Simulation summary

Compound & Symmetry & System & Theory & Density of states within about 0.2 eV of the Fermi level [states/eV per atom] & Mean Fermi velocity [10⁵ m/s] \\
\hline
tetragonal HfTiZnCu & P4mm, tetragonal & same cell size and shape as HfTiAuCu & HISS & 0.248 & 6.597 \\